First-principles data

GGA-PBEsol gives Ge2C3 (space group Imma) a volume per atom of 11.6 Å3/atom.

HSE06 hybrid DFT predicts that ordered Mg0.75Zn0.25Se (space group R-3m, #166) (under an applied pressure of 10 GPa) has a calculated minimum direct energy gap of 2.425 eV.

r2SCAN meta-GGA gives HfN2Sc (space group R-3m, #166) a N(E) within ~0.2 eV of EF of 0.219 states/eV per atom, a mean Fermi speed of 8.826 10⁵ m/s, a ħω_p (directional average) of 6.783 eV, a Drude ħω_p (ab-plane component) of 6.769 eV, a c-axis Drude plasma frequency of 6.811 eV and a mean ρ0 × λ over crystal directions of 10.44 10⁻¹⁶ Ω m².

HSE06+BSE predicts that C3FLaLiO9Y (space group P3m1, #156) (remark: doubtful) has a binding energy of the first direct exciton of 1.590 eV and a n at 589 nm including e–h interaction of 1.790.

PET-OMAD-S (machine-learned potential) predicts that Al2GaN3 (space group P4/nmm, #129) has a Tr(κL)/3 at 300 K of 19.29 W/m-K, a κL (⊥ c, 300 K) of 21.14 W/m-K, a κL along the c axis at 300 K of 15.60 W/m-K and an average κL at 300 K (isotopically pure) of 19.39 W/m-K.

HSE06 hybrid DFT gives Y2Sc3N5 (space group C2/m) a formation energy from the elements of -1.93 eV/atom.

HSE06+BSE gives AsHSi (space group R3m, #160) a n at 589 nm including e–h interaction of 2.986.

r2SCAN+D3(BJ)-ATM gives CdLuOP (space group R-3m, #166) (remark: doubtful) a total (electronic + ionic) dielectric constant of 18.8.

r2SCAN50 gives GeO2 (space group C2/m, #12) a calculated bandgap of 7.98 eV. Measurements on GeO2 (amorphous) find an optical gap of 5.6 eV (absorption edge, fused glass).

rev-vdW-DF2 gives CdGeNa2Se4 (space group I-4, #82) (remark: doubtful: it includes the strain energy of another functional's geometry) a formation energy from the elements of -0.68 eV/atom.

PET-MAD-S 1.6 (machine-learned potential) gives AlNTaTi (space group P-6m2, #187) a lowest zone-center optical phonon frequency (negative if imaginary) of 67.24 cm^-1.

DFT-LDA gives NbMoSeTe3 (space group P3m1) (-3% biaxial strain in the (0001) plane) a calculated bandgap of 0.00 eV.

LAK gives ordered Ti0.5Hf0.5C (space group R-3m, #166) (lattice fixed to that of TiVC2) a N(E) within ~0.2 eV of EF of 0.113 states/eV per atom.

PET-OMat-S (machine-learned potential) gives As3HfHgLa (space group P2_1/m, #11) a bulk modulus B of 60 GPa.

EAM (force field) gives AlCu2Ni (space group P4/mmm, #123) a Voigt–Reuss–Hill shear modulus of 20.41 GPa, a Young's modulus (Voigt–Reuss–Hill average) of 56.19 GPa, a second-order elastic constant C11 of 87.34 GPa, a second-order elastic constant C12 of 68.94 GPa, a second-order elastic constant C13 of 71.44 GPa and a second-order elastic constant C33 of 85.18 GPa.

r2SCAN meta-GGA predicts that PbSi2Sn3 (space group Imm2, #44) has a formation energy from the elements of 0.20 eV/atom.

HSE06+BSE predicts that K2RbBiF6 (space group R3) has a binding energy of the first direct exciton of 2.076 eV, an excitation energy of the lowest-lying bright excitonic state of 4.183 eV and a n at 589 nm including e–h interaction of 1.614.

N12-SX gives Fr5CuO2Po (space group P4/mmm) a calculated minimum direct energy gap of 1.350 eV.

HSE06 hybrid DFT gives HfIr2Sc2 (space group P-3m1, #164) a formation energy from the elements of -1.00 eV/atom.

MS0 gives HfZrV2Ge2 (space group I4mm) a calculated bandgap of 0.00 eV.

WC gives GaKSn (space group P6_3/mmc, #194) a volume per atom of 32.9 Å3/atom.

AM05 gives Ga2Pt2Rh (space group P-3m1, #164) a formation energy from the elements of -0.54 eV/atom.

GGA-PBEsol predicts that Al3As2GaP2 (space group Amm2, #38) has a volume per atom of 21.6 Å3/atom.

PET-OMat-S (machine-learned potential) predicts that KNbO2 (space group R3m, #160) has a second-order elastic constant C44 of 49.65 GPa, a Hill-averaged Poisson ratio of 0.262, a longitudinal wave velocity of the polycrystalline aggregate of 6.662 km/s, a transverse acoustic velocity vT in polycrystalline form of 3.783 km/s and a θD from the mean sound velocity of 530.4 K.

HSE06 hybrid DFT predicts that GaIn2N5Y2 (space group R-3m, #166) has a calculated minimum direct energy gap of 2.446 eV.

r2SCAN+D3(BJ) predicts that Au2CdGeS2Se2 (space group C2, #5) has a directional harmonic mean hole mass ⟨1/mh*⟩⁻¹ of 0.501 m0.

PET-MAD-S 1.6 (machine-learned potential) gives AlV2 (space group Cmcm, #63) (under biaxial strain of +3% in the (010) plane, other dimensions fixed) a lowest zone-center optical phonon frequency (negative if imaginary) of 143.0 cm^-1.

r2SCAN meta-GGA gives Ga3Ge2RhZr3 (space group P-62m, #189) a volume per atom of 17.2 Å3/atom.

r2SCAN+D3(BJ) predicts that CsGaInO4Rb (space group P2/m, #10) (remark: without LO-TO splitting) has a highest optical phonon frequency at Γ of 531 cm^-1.

HSE06 hybrid DFT predicts that CaCuMgSi2 (space group I-4m2, #119) has a second-order elastic constant C33 of 157.2 GPa, a second-order elastic constant C44 of 57.95 GPa, a Hill-averaged Poisson ratio of 0.214, a longitudinal wave velocity of the polycrystalline aggregate of 6.424 km/s, a transverse acoustic velocity vT in polycrystalline form of 3.877 km/s and a θD from the mean sound velocity of 481.4 K.

HSE06 hybrid DFT gives La2Mg2Pd (space group I4/mmm, #139) (lattice fixed to that of Mg2Sc2Pd) a lowest zone-center optical phonon frequency (negative if imaginary) of 62.89 cm^-1.

r2SCAN meta-GGA gives BrF2Li (space group P6_3/mmc, #194) (remark: doubtful) a direction-averaged optical dielectric constant of 2.645 and a n_avg (long-wavelength limit, mean over directions) of 1.626.